ordered YTa₀.₅Nb₀.₅O₄ (C222, No. 21) (-1.2% uniaxial strain parallel to [001]) was studied in PET-MAD-S 1.6+D3(BJ) (machine-learned potential), where its average volume per atom equals 15 Å³ per atom. Within PET-OMat-S (machine-learned potential), Co₃Cu₂ (P3m1, No. 156) (+2% biaxial strain parallel to (0001)) is found to have an average volume per atom of 12 Å³ per atom.